formula & case & method & remark & result \\
\hline
amorphous indium gallium zinc oxide with an atomic ratio of In:Ga:Zn = 2:1:2 & Zn atom (bonded to 4 O; 2.89 Å from the defect) at interstitial H (charge +1; as a hydroxyl; nearest metals Zn at 2.5 Å, Zn at 2.6 Å, In at 2.8 Å, Zn at 2.9 Å and Zn at 3.0 Å) & HSE06 on r2SCAN geometries & such values missed their lab check; a learned potential made the glass & quadrupole coupling C_Q of ⁶⁷Zn 25.5 MHz \\
amorphous indium gallium zinc oxide with an atomic ratio of In:Ga:Zn = 1:1:2 & Zn atom (neighbours O at 1.91, 1.92 and 2.00 Å; H at 1.69 Å; nearest metal In at 3.02 Å; 1.69 Å from the defect) at an O vacancy holding two H (charge 0; as two H on metals; the missing O was bonded to 3 In and 1 Zn; nearest metals In at 2.1 Å, Zn at 2.3 Å, In at 2.5 Å, In at 2.6 Å and Zn at 3.4 Å) & HSE06 on r2SCAN geometries & such values missed their lab check; a learned potential made the glass; includes a lasting rearrangement of the glass & quadrupole coupling C_Q of ⁶⁷Zn 34.0 MHz; field-gradient asymmetry η 0.70 \\
amorphous oxide of In and Zn in the atomic ratio 1:3 & Zn atom (bonded to 4 O; to 3 O without the defect; 2.35 Å from the defect) at an O vacancy (charge 0; the missing O was bonded to 2 In and 2 Zn; nearest metals In at 1.7 Å, Zn at 2.3 Å, In at 2.5 Å, Zn at 2.6 Å and Zn at 3.1 Å) & LAK on r2SCAN geometries & such values missed their lab check; a learned potential made the glass; it may ionize in a larger cell; includes a lasting rearrangement of the glass; the sign means little, as η is near 1 & quadrupole coupling C_Q of ⁶⁷Zn 20.6 MHz \\
amorphous indium gallium zinc oxide with an atomic ratio of In:Ga:Zn = 1:3:6 & Zn atom (bonded to 4 O at 1.89 to 2.00 Å), defect-free, quenched sample 4 & HSE06 on r2SCAN geometries & such values missed their lab check; a learned potential made the glass & quadrupole coupling C_Q of ⁶⁷Zn -27.6 MHz \\